Computed values

With DFT (LDA), we obtain for ordered W<sub>0.25</sub>Mo<sub>0.75</sub>Te<sub>2</sub> (No. 6) a density of states within about 0.4 eV of the Fermi level of 0.358 states/eV per atom.
Calculations on Y3Ga8 (Immm) (on the lattice of Ca3Ga8) with rev-vdW-DF2 yield a density of states within about 0.4 eV of the Fermi level of 0.321 states/eV per atom.
Calculations on Ag<sub>2</sub>V<sub>3</sub>S<sub>6</sub>Te (No. 189) (uniaxial strain ε = -2.4% along [1-100]) with DFT-PBEsol yield a density of states within about 0.4 eV of the Fermi level of 0.419 states/eV per atom, an energy relative to the unstrained cell of 4.950 meV/atom and a uniaxial stress, positive in tension of -4.006 GPa.
Calculations on HfTi<sub>2</sub>W<sub>3</sub>N<sub>6</sub> (No. 156) with DFT (LDA) yield a density of states within about 0.4 eV of the Fermi level of 0.364 states/eV per atom.
Calculations on Co<sub>2</sub>Ni<sub>6</sub>Si<sub>3</sub>Ge (No. 156) with rSCAN yield a density of states within about 0.4 eV of the Fermi level of 0.610 states/eV per atom.
With DFT-PBE, we obtain for WNiSi (No. 38) (3 GPa) a density of states within about 0.4 eV of the Fermi level of 0.586 states/eV per atom.
Calculations on W<sub>2</sub>TiVO<sub>8</sub> (No. 71) with LDA+U (remark: not the ground state) yield a density of states within about 0.4 eV of the Fermi level of 0.260 states/eV per atom, a spin polarisation near the Fermi level of 2.34 % and a largest spin moment on one atom of 1.925 μB.
Calculations on Ba<sub>2</sub>YCu<sub>3</sub>O<sub>8</sub> (No. 123) (-1% equibiaxial strain in (001)) with DFT (r2SCAN) yield a density of states within about 0.4 eV of the Fermi level of 0.403 states/eV per atom, an energy relative to the unstrained cell of 2.787 meV/atom and a mean in-plane stress, positive in tension of -3.594 GPa.
With DFT-PBEsol, we obtain for Hf<sub>3</sub>Co<sub>4</sub>Ni<sub>2</sub>Si<sub>6</sub> (No. 22) (+1% equibiaxial strain in (001)) a density of states within about 0.4 eV of the Fermi level of 0.634 states/eV per atom, an energy relative to the unstrained cell of 3.194 meV/atom and a mean in-plane stress, positive in tension of 3.836 GPa.
With LAK, we obtain for BiSbSe<sub>2</sub> (No. 156) (using the BiSbTe<sub>2</sub> cell parameters) a density of states within about 0.4 eV of the Fermi level of 0.120 states/eV per atom.
With DFT-PBEsol, we obtain for HfNb<sub>3</sub>O<sub>8</sub> (No. 65) (uniaxial strain ε = +0.8% along [100]) a density of states within about 0.4 eV of the Fermi level of 0.535 states/eV per atom, an energy relative to the unstrained cell of 0.706 meV/atom and a uniaxial stress, positive in tension of 2.974 GPa.
Calculations on Ti8CN3 (C222) with MS2 yield a density of states within about 0.4 eV of the Fermi level of 0.492 states/eV per atom.
Calculations on Ta<sub>4</sub>NbVC<sub>2</sub>N<sub>4</sub> (No. 156) with BLYP yield a density of states within about 0.4 eV of the Fermi level of 0.421 states/eV per atom.
With DFT-PBEsol, we obtain for Co<sub>6</sub>ZrSiGe<sub>5</sub> (No. 187) (uniaxial strain ε = +1.5% along [1-100]) a density of states within about 0.4 eV of the Fermi level of 0.722 states/eV per atom, an energy relative to the unstrained cell of 2.366 meV/atom and a uniaxial stress, positive in tension of 4.122 GPa.
Calculations on KAg3Se2 (C2/m) (+2.4% biaxial strain in the (010) plane) with DFT-PBEsol (remark: doubtful) yield a density of states within about 0.4 eV of the Fermi level of 0.061 states/eV per atom.
Calculations on BaHfIr<sub>6</sub>Si<sub>4</sub> (No. 191) with DFT (LDA) (remark: doubtful) yield a density of states within about 0.4 eV of the Fermi level of 0.358 states/eV per atom.
Calculations on LiV<sub>2</sub>O<sub>4</sub> spinel (uniaxial strain ε = -4.5% along [001]) with DFT-PBEsol yield a density of states within about 0.4 eV of the Fermi level of 0.648 states/eV per atom, a spin polarisation near the Fermi level of 61.41 %, a largest spin moment on one atom of 0.908 μB, an energy relative to the unstrained cell of 8.694 meV/atom and a uniaxial stress, positive in tension of -5.920 GPa.
Calculations on Ti2CoNiSi2 (P21/m) with DFT-PBE (remark: doubtful: the average over energy may be far from the value at the Fermi level itself, and can even change the other way) yield a density of states within about 0.4 eV of the Fermi level of 0.725 states/eV per atom.
With DFT-PBEsol, we obtain for monoclinic Nb<sub>6</sub>C<sub>5</sub> a density of states within about 0.4 eV of the Fermi level of 0.343 states/eV per atom.
Calculations on Ta<sub>3</sub>S<sub>4</sub> (No. 176) with DFT (r2SCAN) (remark: doubtful) yield a density of states within about 0.4 eV of the Fermi level of 0.331 states/eV per atom.
With DFT-PBE, we obtain for SnWO<sub>5</sub> (No. 51) a density of states within about 0.4 eV of the Fermi level of 0.160 states/eV per atom.
Calculations on CsW2N6 (Fd-3m) (at 10 GPa) with DFT (r2SCAN) yield a density of states within about 0.4 eV of the Fermi level of 0.893 states/eV per atom.
Calculations on Nb<sub>7</sub>Co<sub>6</sub> mu phase (ε = +1% along [0001], all other strain components zero) with MS2 yield a density of states within about 0.4 eV of the Fermi level of 0.974 states/eV per atom.
Calculations on PbVO4 (I41/amd) with DFT-PBE (remark: doubtful) yield a density of states within about 0.4 eV of the Fermi level of 0.316 states/eV per atom.